Simulation summary

Ir2 Mo5 Ti1 (P-4m2), uniaxial strain ε = +1.5% along [100] by r²SCAN -> c lattice constant 4.928 Å, ρ 12.22 g/cc, nearest-neighbor distance averaged over all atoms 2.543 Å, shortest Mo–X distance (X in the first shell) 2.460 Å, distance from Mo to its farthest first-shell neighbor 3.085 Å, strain averaged over the two transverse directions -0.349 %
Lu1 Mn2 Sn2 (I4/mmm), -1.5% equibiaxial strain in (100) by PBEsol (remark: not the ground state) -> c lattice constant 11.47 Å, ρ 8.678 g/cc, nearest-neighbor distance averaged over all atoms 2.710 Å, shortest Sn–X distance (X in the first shell) 2.574 Å, distance from Sn to its farthest first-shell neighbor 2.720 Å, out-of-plane strain normal to (100) 2.119 %
Mg2SnSiAs4 (I-4), +2% biaxial strain in the (100) plane by HSE06 -> c lattice constant 11.56 Å, ρ 3.977 g/cc, nearest-neighbor distance averaged over all atoms 2.467 Å, shortest Mg–X distance (X in the first shell) 2.616 Å, distance from Mg to its farthest first-shell neighbor 2.654 Å, out-of-plane strain normal to (100) -2.130 %
Ni12AlP3 (P4/mmm), -0.8% biaxial strain in the (100) plane by r²SCAN -> c lattice constant 13.78 Å, ρ 8.233 g/cc, nearest-neighbor distance averaged over all atoms 2.394 Å, shortest Ni–X distance (X in the first shell) 2.341 Å, distance from Ni to its farthest first-shell neighbor 2.526 Å, out-of-plane strain normal to (100) 0.865 %
ZrS2O6 (P-3m1) by r2SCAN+D3(BJ) (remark: doubtful: two programs disagree under rev-vdW-DF2) -> c lattice constant 5.320 Å
Au5In2Sn2 (P-3m1), at 1 GPa by PBEsol (remark: doubtful) -> c lattice constant 11.73 Å, distance from Au to its farthest first-shell neighbor 2.866 Å
O6 Pb3 Sn1 (R3) by r2SCAN+rVV10 (remark: doubtful: two programs disagree under rev-vdW-DF2) -> c lattice constant 18.36 Å
In2Al4P5Sb (P3m1), +0.5% biaxial strain in the (10-10) plane by HSE06 -> c lattice constant 19.97 Å, ρ 3.594 g/cc, nearest-neighbor distance averaged over all atoms 2.426 Å, shortest P–X distance (X in the first shell) 2.363 Å, distance from P to its farthest first-shell neighbor 2.549 Å, out-of-plane strain normal to (10-10) -0.340 %
Sc3FeGa3Ge2 (P-62m), -1% biaxial strain in the (10-10) plane by r²SCAN -> c lattice constant 3.920 Å, ρ 6.045 g/cc, nearest-neighbor distance averaged over all atoms 2.569 Å, shortest Ga–X distance (X in the first shell) 2.487 Å, distance from Ga to its farthest first-shell neighbor 2.685 Å, out-of-plane strain normal to (10-10) 0.679 %
Co4 Cu3 Ni1 (R-3m), +0.5% equibiaxial strain in (10-10) by PBEsol -> c lattice constant 12.19 Å, ρ 9.330 g/cc, nearest-neighbor distance averaged over all atoms 2.471 Å, shortest Co–X distance (X in the first shell) 2.471 Å, distance from Co to its farthest first-shell neighbor 2.488 Å, out-of-plane strain normal to (10-10) -0.424 %
Ge7Si (P-4m2), +2% uniaxial strain along [100] by r²SCAN -> c lattice constant 11.17 Å, ρ 4.904 g/cc, nearest-neighbor distance averaged over all atoms 2.441 Å, shortest Si–X distance (X in the first shell) 2.415 Å, distance from Si to its farthest first-shell neighbor 2.436 Å, strain averaged over the two transverse directions -0.306 %
ordered Hf0.2Ti0.8C (R-3m), uniaxial strain ε = +3% along [11-20] by r²SCAN -> c lattice constant 37.79 Å, ρ 6.590 g/cc, nearest-neighbor distance averaged over all atoms 2.179 Å, shortest Ti–X distance (X in the first shell) 2.170 Å, distance from Ti to its farthest first-shell neighbor 2.216 Å, strain averaged over the two transverse directions -0.585 %
CdI2-type nickel dioxide, uniaxial strain ε = +0.8% along [1-100] by HSE06+D3 (remark: doubtful: two programs disagree under rVV10) -> c lattice constant 4.580 Å
AgAuNiSb (P3m1) by PBEsol (remark: doubtful) -> c lattice constant 8.567 Å
Al2 Ga2 S1 Se5 (P-3m1) by r2SCAN+D3(BJ) (remark: doubtful) -> c lattice constant 18.54 Å
Al3 Mn2 Pt1 (Pmmm), ↑↑ spin arrangement by PBEsol -> c lattice constant 8.660 Å, ρ 8.308 g/cc, nearest-neighbor distance averaged over all atoms 2.538 Å